Calculated properties

r2SCAN+U run on monoclinic Ca₂MgCrO₆ in P2₁/c finished: net magnetization = 0.00 μB/atom
r2SCAN meta-GGA run on monoclinic Ta₁₄Ni₃₅Pd₆Cu in Pm finished: net magnetization = 0.00 μB/atom
r2SCAN meta-GGA run on NbMo2O6 in P42/mnm finished: net magnetization = 0.00 μB/atom
revTPSS run on Hf3Os2AuHg in Cmmm finished: net magnetization = 0.00 μB/atom
HSE06+D3 run on RbCaAs in P4/nmm finished: net magnetization = 0.00 μB/atom
r2SCAN meta-GGA run on monoclinic Lu₁₂Zr₁₁PO₄₁N in Cm finished: net magnetization = 0.00 μB/atom
r2SCAN+rVV10 run on rhombohedral KScO₂ in R3̄m finished: net magnetization = 0.00 μB/atom
r2SCAN meta-GGA run on trigonal Li₂TcO₃F₃ in P31m finished: net magnetization = 0.00 μB/atom
r2SCAN meta-GGA run on tetragonal Ba₁₂Cu₁₀Zr₁₁O₃₉ in P4̄2m finished: net magnetization = 0.00 μB/atom
r2SCAN meta-GGA run on orthorhombic Al₈Mo₁₁ReN₂₄ in Pmm2 finished: net magnetization = 0.00 μB/atom
r2SCAN meta-GGA run on rhombohedral SrTa₂As₂O₉ in R3̄m finished: net magnetization = 0.00 μB/atom
r2SCAN+rVV10 run on tetragonal In₂IrO₆ in P4₂/mnm finished: net magnetization = 0.00 μB/atom
r2SCAN meta-GGA run on orthorhombic Ca₂Sc₂O₅ in Cmcm finished: net magnetization = 0.00 μB/atom
r2SCAN meta-GGA run on K3GdBr6 in P21/c (remark: the magnetic order is undecided) finished: net magnetization = 0.70 μB/atom
r2SCAN+rVV10 run on monoclinic Sc₃Ge₆SbTe₁₂ in C2/m finished: net magnetization = 0.00 μB/atom
r2SCAN meta-GGA run on rhombohedral CsIn₃Ga₂O₈ in R3̄m finished: net magnetization = 0.00 μB/atom